DFT results

Within ωB97M-V/SMD//B3LYP-D4 with no outer waters, the aqueous [Ce(SO4)2(OH)(H2O)5]²⁻ ion (dodecahedral, doublet, ligand bound by 2 sulfuryl O; ligand, in any protonation state: sulfate) is found to have a lowest Wiberg bond order from Ce to the ligand's sulfuryl O of 0.36, a highest Wiberg bond order from Ce to the ligand's sulfuryl O of 0.38, a Wiberg bond order from Ce to hydroxide of 0.75, a lowest Wiberg bond order from Ce to water of 0.24 and a highest Wiberg bond order from Ce to water of 0.30.